Simulation summary

CuTe2I(001) slab (space group P2_1/c) | r2SCAN+D4 | ionisation energy: 5.37 eV
SmCoGe2(131) slab (space group Cmcm) | r2SCAN | E_ad (intact CH4, r2SCAN): -0.22 eV
HoZnPO (space group P4/nmm) | r2SCAN (remark: 4f levels left out) | calculated electronic band gap: 1.68 eV
HgAl2SiAs4 (space group I-4) | r2SCAN+rVV10 | net magnetic moment μ: 0.00 μB/atom
Pt8Cu (space group I4/mmm) | r2SCAN | calculated electronic band gap: 0.00 eV
zinc chromate (ZnCrO4) (space group I-4) | HSE06 | calculated direct gap E_g^dir: 4.06 eV
Ca4Bi2S7 (space group R-3m), neutral S vacancy (V_S) | HSE06+D3 | net magnetic moment of the vacancy supercell relative to the pristine supercell: 0.00 μ_B
Fe4BeSbAs (space group P4/mbm) | r2SCAN | B_0: 107 GPa
Tl2TiO5 (space group Pnma) | HSE06 | volume: 13.3 Å³ per atom
ZnTe2 (space group P-42_1m) | a fit to the RPA's screening (on r2SCAN's bands) | inverse screening length: 1.16 Å⁻¹
Zr6SiSb2 (space group Immm) | r2SCAN | volume: 21.6 Å³ per atom
Ba12Zn11PdZr2S28(010) slab (space group Fmm2) | r2SCAN | γ_surf: 0.57 J/m^2